Crystal; Symmetry; Case; Theory; Remark; Formation energy [eV]
UPdSb2; P4/nmm; neutral U on the Pd site, supercell size: 32 atoms, reference: pure elements; PET-OMat-S (machine-learned potential); -; 1.94
Ni3N; P6322; neutral N vacancy, 24-atom cell, N-rich; LDA; doubtful: it includes the strain energy of another functional's geometry; 1.78
BaLa5S8 (barium lanthanum sulfide); I-4, #82; neutral V_La (site 1 of 2), 28-site supercell, all Δμ = 0 relative to the elemental phases; r²SCAN; doubtful: the cell, or its vacuum, may be too small for this result; 4.49
KCuS (potassium copper sulfide); P63/mmc, #194; neutral S_Cu, 24-site supercell, all Δμ = 0 relative to the elemental phases; r²SCAN; -; 1.07
Ti2Nb3CN4; P-6m2, #187; neutral V_N (next to 3 Nb and 3 Ti), 40-site supercell, all Δμ = 0 relative to the elemental phases; PET-OMat-S (machine-learned potential); -; 3.38
La2AsSe; R-3m, #166; neutral O_i, 28-site supercell, all Δμ = 0 relative to the elemental phases; PBEsol; -; -3.83
Fe-Ga-Al compound Fe6Ga2Al; C2/m, #12; neutral Al_Fe (next to 1 Al, 9 Fe and 4 Ga), 27-site supercell, all Δμ = 0 relative to the elemental phases; HSE06; doubtful: it includes the strain energy of another functional's geometry; 0.45
Zr-Pd-Sn compound ZrPdSn; P63/mmc, #194; neutral V_Sn, 36-site supercell, all Δμ = 0 relative to the elemental phases; r²SCAN+SOC; -; 1.98